Computed values

Formula  Case  Method  Remark  Surface stress σ$_{s}$ parallel to the 7.17 Å side of the cell (+ tensile, − compressive) [N/m]  Transverse surface stress (90° to the 7.17 Å cell axis, tensile > 0) [N/m]  Magnitude of the surface shear stress along the 7.17 Å cell edge [N/m]
a free-standing (111) film of 5 cation layers cut from polar orthorhombic (Pca21) ZrO2  polar axis c, with 1 × (NH2⁻ added on the positive face and H⁺ added on the negative face) per 46 Å² cell  r²SCAN+rVV10  not checked against measurements  5.07  2.45  0.07